DFT results

With r2SCAN+D3(BJ), we obtain for Se5S (space group P1) (+2% uniaxial strain along [001]) a hole eff. mass (directional harmonic avg.) of 0.473 mₑ, a ΔE vs. the undeformed cell of 0.701 meV atom⁻¹ and a uniaxial tensile stress (negative in compression) of 0.477 GPa. With PBEsol, we obtain for Ge3Si3N8 (space group P-6) (remark: doubtful) a hole eff. mass (directional harmonic avg.) of 4.592 mₑ. Calculations on yavapaiite-type SnBaP2O8 with PBE+D3 (remark: doubtful) yield a hole eff. mass (directional harmonic avg.) of 2.389 mₑ. With PBEsol, we obtain for TiWO5 (space group Pmc21) (remark: doubtful) a hole eff. mass (directional harmonic avg.) of 1.715 mₑ. With PBE, we obtain for Cd2SSe (space group R3m) (under biaxial strain of +1.5% in the (0001) plane) a hole eff. mass (directional harmonic avg.) of 0.231 mₑ, a ΔE vs. the undeformed cell of 2.846 meV atom⁻¹ and a mean in-plane stress (negative in compression) of 1.239 GPa. With r2SCAN+SOC, we obtain for GeSi5C6 (space group P3m1) (same cell size and shape as SnSi5C6) a hole eff. mass (directional harmonic avg.) of 0.561 mₑ. With PBEsol, we obtain for Ti5SiN8 (space group F-43m) (under biaxial strain of +1% in the (001) plane) a hole eff. mass (directional harmonic avg.) of 0.566 mₑ. Calculations on AlGaO3 (space group R3m) with RPBE yield a hole eff. mass (directional harmonic avg.) of 0.795 mₑ. Calculations on fluorite CaF2 (under biaxial strain of +1% in the (001) plane) with PW91 yield a hole eff. mass (directional harmonic avg.) of 2.028 mₑ. With PBE, we obtain for SrCsCl3 (space group P1) (remark: doubtful) a hole eff. mass (directional harmonic avg.) of 2.250 mₑ. With PBEsol, we obtain for Ga4CdMgO8 (space group F-43m) (remark: doubtful) a hole eff. mass (directional harmonic avg.) of 3.402 mₑ. Calculations on Zn4MgO5 (space group C2/m) (under biaxial strain of -1.5% in the (001) plane, other dimensions fixed) with r2SCAN+D4 (remark: doubtful) yield a hole eff. mass (directional harmonic avg.) of 0.877 mₑ.